Computed values

| Formula | System | Theory | Remark | Result |
|---|---|---|---|---|
| hexagonal La2O3, clean (0001) surface | ordered monolayer of the amine C4H11N (R-NH2 → RNH2*, R = butyl) | rev-vdW-DF2 | not checked against measurements; a small difference, which magnifies errors | differential reaction energy per molecule from 2.99 to 3.74 molecules/nm² (negative = favorable) -0.9 eV; differential reaction energy per molecule from 3.74 to 4.99 molecules/nm² (negative = favorable) -0.2 eV |
| bare (100)-oriented copper surface | ordered monolayer of the phosphonic acid C12H24F3O3P (R-PO(OH)2 → RPO3H* + ½ H2, R = 12,12,12-trifluorododecyl) | r2SCAN+rVV10 on rev-vdW-DF2 geometries | not checked against measurements; a small difference, which magnifies errors | differential reaction energy per molecule from 3.16 to 3.94 molecules/nm² (negative = favorable) -3.5 eV; differential reaction energy per molecule from 3.94 to 4.51 molecules/nm² (negative = favorable) -3.3 eV |
| H-terminated Si(110) (one H per surface Si atom) | ordered monolayer of the alkene C6H12 (Si-H* + R-CH=CH2 → Si-CH2CH2R*, R = butyl) | r2SCAN+rVV10 on rev-vdW-DF2 geometries | not checked against measurements; a small difference, which magnifies errors | differential reaction energy per molecule from 3.19 to 4.79 molecules/nm² (negative = favorable) -1.9 eV |
| bare (110)-oriented tantalum surface | ordered monolayer of the carboxylic acid C7HF5O2 (R-COOH → RCOO* + ½ H2, R = pentafluorophenyl) | optB88-vdW on rev-vdW-DF2 geometries | not checked against measurements; a small difference, which magnifies errors; at one density or more, a carboxylate has bent over, and binds through its carbon too | differential reaction energy per molecule from 3.26 to 3.72 molecules/nm² (negative = favorable) -2.1 eV; differential reaction energy per molecule from 3.72 to 4.35 molecules/nm² (negative = favorable) -3.5 eV |
| clean rutile SnO2(110) | ordered monolayer of the alcohol C8H18O (R-OH → RO* + H*, R = octyl, H* on a surface anion) | r2SCAN+rVV10 on rev-vdW-DF2 geometries | not checked against measurements; sensitive to the slab's thickness; a small difference, which magnifies errors; at one density or more, protons moved, so the layer isn't quite the equation's product | differential reaction energy per molecule from 3.11 to 4.66 molecules/nm² (negative = favorable) -1.3 eV |
| bare tetragonal SrTiO3(001), SrO-ended | ordered monolayer of the amine C6H7N (R-NH2 → RNH2*, R = phenyl) | r2SCAN+rVV10 on rev-vdW-DF2 geometries | not checked against measurements; a small difference, which magnifies errors; at one density or more, protons moved, so the layer isn't quite the equation's product | differential reaction energy per molecule from 2.20 to 3.30 molecules/nm² (negative = favorable) -0.9 eV; differential reaction energy per molecule from 3.30 to 4.95 molecules/nm² (negative = favorable) -1.0 eV |
| bare wurtzite ZnO(10-10) | ordered monolayer of the alcohol C18H38O (R-OH → RO* + H*, R = octadecyl, H* on a surface anion) | r2SCAN+rVV10 on rev-vdW-DF2 geometries | not checked against measurements; a small difference, which magnifies errors; at one density or more, protons moved, so the layer isn't quite the equation's product | differential reaction energy per molecule from 2.98 to 3.98 molecules/nm² (negative = favorable) -3.0 eV; differential reaction energy per molecule from 3.98 to 4.47 molecules/nm² (negative = favorable) -3.3 eV |
| hydroxylated α-Al2O3(0001) surface with 15.3 bridging OH groups per nm² | ordered monolayer of the aminosilane C10H16F9NSi (O-H* + R-SiMe2(NMe2) → O-SiMe2R* + HNMe2, R = 1H,1H,2H,2H-perfluorohexyl) | r2SCAN+rVV10 on rev-vdW-DF2 geometries | not checked against measurements; a small difference, which magnifies errors | differential reaction energy per molecule from 2.04 to 2.56 molecules/nm² (negative = favorable) -0.7 eV; differential reaction energy per molecule from 2.56 to 3.41 molecules/nm² (negative = favorable) 3.8 eV |
| bare (111)-oriented iridium surface | ordered monolayer of the phosphonic acid C6H7O3P (R-PO(OH)2 → RPO3H* + ½ H2, R = phenyl) | BEEF-vdW on rev-vdW-DF2 geometries | not checked against measurements; a thicker slab probably binds a little more strongly; a small difference, which magnifies errors | differential reaction energy per molecule from 3.93 to 4.49 molecules/nm² (negative = favorable) 0.6 eV; differential reaction energy per molecule from 4.49 to 5.24 molecules/nm² (negative = favorable) 0.9 eV |
| bare Nb(110) | ordered monolayer of the carboxylic acid C9H18O2 (R-COOH → RCOO* + ½ H2, R = octyl) | rev-vdW-DF2 | not checked against measurements; a small difference, which magnifies errors; at one density or more, a carboxylate has bent over, and binds through its carbon too | differential reaction energy per molecule from 3.72 to 4.34 molecules/nm² (negative = favorable) -3.2 eV; differential reaction energy per molecule from 4.34 to 5.21 molecules/nm² (negative = favorable) -2.7 eV |
| bare (111)-oriented platinum surface | ordered monolayer of the phosphonic acid C12H27O3P (R-PO(OH)2 → RPO3H* + ½ H2, R = dodecyl) | optB88-vdW on rev-vdW-DF2 geometries | not checked against measurements; a small difference, which magnifies errors; at one density or more, includes a rearrangement of the surface | differential reaction energy per molecule from 4.28 to 5.00 molecules/nm² (negative = favorable) -2.7 eV |
| 4H-SiC(0001), with one OH on each top Si atom | ordered monolayer of the aminosilane C16H34F3NSi (O-H* + R-SiMe2(NMe2) → O-SiMe2R* + HNMe2, R = 12,12,12-trifluorododecyl) | r2SCAN+rVV10 on rev-vdW-DF2 geometries | not checked against measurements; on the hexagonally stacked one of this polytype's two terraces; a small difference, which magnifies errors; at one density or more, the reference surface relaxed to a lower form | differential reaction energy per molecule from 2.04 to 2.44 molecules/nm² (negative = favorable) -1.1 eV; differential reaction energy per molecule from 2.44 to 3.05 molecules/nm² (negative = favorable) -0.6 eV |
| adsorbate-free RuAl(110) | ordered monolayer of the alkyne C14H26 (R-C≡CH → RCC* + ½ H2, R = dodecyl) | optB88-vdW on rev-vdW-DF2 geometries | not checked against measurements; r2SCAN+rVV10's magnetism here may be an artefact; a small difference, which magnifies errors | differential reaction energy per molecule from 3.19 to 3.99 molecules/nm² (negative = favorable) -4.0 eV; differential reaction energy per molecule from 3.99 to 5.32 molecules/nm² (negative = favorable) -2.4 eV |
| adsorbate-free AlN(10-10) | ordered monolayer of the alcohol C12H26O (R-OH → RO* + H*, R = dodecyl, H* on a surface anion) | optB88-vdW on rev-vdW-DF2 geometries | not checked against measurements; a small difference, which magnifies errors | differential reaction energy per molecule from 2.59 to 3.24 molecules/nm² (negative = favorable) -4.6 eV; differential reaction energy per molecule from 3.24 to 4.32 molecules/nm² (negative = favorable) -4.6 eV |
| bare W(110) | ordered monolayer of the carboxylic acid C12H24O2 (R-COOH → RCOO* + ½ H2, R = undecyl) | rev-vdW-DF2 | not checked against measurements; a small difference, which magnifies errors; at one density or more, a carboxylate has bent over, and binds through its carbon too | differential reaction energy per molecule from 3.54 to 4.04 molecules/nm² (negative = favorable) -1.7 eV |
| bare (111)-oriented palladium surface | ordered monolayer of the carboxylic acid C7H6O2 (R-COOH → RCOO* + ½ H2, R = phenyl) | optB88-vdW on rev-vdW-DF2 geometries | not checked against measurements; r2SCAN+rVV10's magnetism here may be an artefact; a small difference, which magnifies errors; at one density or more, without spin, though the layer may be magnetic | differential reaction energy per molecule from 4.36 to 5.09 molecules/nm² (negative = favorable) -1.2 eV |
| bare Re(0001) | ordered monolayer of the carboxylic acid C13H26O2 (R-COOH → RCOO* + ½ H2, R = dodecyl) | rev-vdW-DF2 | not checked against measurements; a small difference, which magnifies errors | differential reaction energy per molecule from 3.81 to 4.36 molecules/nm² (negative = favorable) -2.4 eV; differential reaction energy per molecule from 4.36 to 5.08 molecules/nm² (negative = favorable) -2.0 eV |
| adsorbate-free RuO2(110) | ordered monolayer of the carboxylic acid C19H38O2 (R-COOH → RCOO* + H*, R = octadecyl, H* on a surface anion) | optB88-vdW on rev-vdW-DF2 geometries | not checked against measurements; r2SCAN+rVV10's magnetism here may be an artefact; a small difference, which magnifies errors; at one density or more, not every molecule is bonded to the surface; at one density or more, protons moved, so the layer isn't quite the equation's product; at one density or more, without spin, though the layer may be magnetic | differential reaction energy per molecule from 3.40 to 5.10 molecules/nm² (negative = favorable) -2.6 eV |
| bare rutile TiO2(110) | ordered monolayer of the thiol C11H24S (R-SH → RS* + H*, R = undecyl, H* on a surface anion) | r2SCAN+rVV10 on rev-vdW-DF2 geometries | not checked against measurements; sensitive to the slab's thickness; a small difference, which magnifies errors; at one density or more, not every molecule is bonded to the surface; at one density or more, protons moved, so the layer isn't quite the equation's product | differential reaction energy per molecule from 3.49 to 5.23 molecules/nm² (negative = favorable) -1.0 eV |
| bare Ti(0001) | ordered monolayer of the carboxylic acid C5H10O2 (R-COOH → RCOO* + ½ H2, R = butyl) | optB88-vdW on rev-vdW-DF2 geometries | not checked against measurements; r2SCAN+rVV10's magnetism here may be an artefact; a small difference, which magnifies errors; at one density or more, a carboxylate has bent over, and binds through its carbon too; at one density or more, without spin, though the layer may be magnetic | differential reaction energy per molecule from 3.85 to 4.49 molecules/nm² (negative = favorable) -5.3 eV; differential reaction energy per molecule from 4.49 to 5.39 molecules/nm² (negative = favorable) -3.2 eV |
| adsorbate-free GaN(10-10) | ordered monolayer of the carboxylic acid C13H26O2 (R-COOH → RCOO* + H*, R = dodecyl, H* on a surface anion) | r2SCAN+rVV10 on rev-vdW-DF2 geometries | not checked against measurements; a small difference, which magnifies errors | differential reaction energy per molecule from 2.43 to 3.04 molecules/nm² (negative = favorable) -4.6 eV; differential reaction energy per molecule from 3.04 to 4.06 molecules/nm² (negative = favorable) -3.1 eV |
| bare (111)-oriented aluminum surface | ordered monolayer of the thiol C12H10S (R-SH → RS* + ½ H2, R = biphenyl-4-yl) | r2SCAN+rVV10 on rev-vdW-DF2 geometries | not checked against measurements; a thicker slab binds a little more weakly; a small difference, which magnifies errors | differential reaction energy per molecule from 3.63 to 4.15 molecules/nm² (negative = favorable) -0.9 eV; differential reaction energy per molecule from 4.15 to 4.84 molecules/nm² (negative = favorable) -1.3 eV |
| clean rutile GeO2(110) | ordered monolayer of the amine C12H27N (R-NH2 → RNH2*, R = dodecyl) | r2SCAN+rVV10 on rev-vdW-DF2 geometries | not checked against measurements; sensitive to the slab's thickness; a small difference, which magnifies errors | differential reaction energy per molecule from 2.80 to 3.74 molecules/nm² (negative = favorable) -1.7 eV |
| bare (111)-oriented rhodium surface | ordered monolayer of the amine C6H7N (R-NH2 → RNH2*, R = phenyl) | r2SCAN+rVV10 on rev-vdW-DF2 geometries | not checked against measurements; a small difference, which magnifies errors | differential reaction energy per molecule from 3.22 to 4.02 molecules/nm² (negative = favorable) -0.8 eV |